monoclinic ordered W0.5Mo0.5S1.75Se0.25 in Cm, P incorporated on the S sublattice (site 4 of 7), 1/14 substitution | PET-OMat-S+D3(BJ) (machine-learned potential) | substitution energy E_sub: 1.49 eV
AuCu3-type lanthanum tristannide, Y incorporated on the La sublattice, 1/8 substitution | PBEsol | substitution energy E_sub: 0.52 eV
triclinic Co3NiSi8 in P-1, As incorporated on the Si sublattice (next to 2 Co and 2 Ni), 1/24 substitution | PBEsol | substitution energy E_sub: 0.87 eV
trigonal SnPt3S2Se6 in P3m1, P incorporated on the Se sublattice (site 6 of 6), 1/24 substitution | r2SCAN+D3(BJ) | substitution energy E_sub: 0.55 eV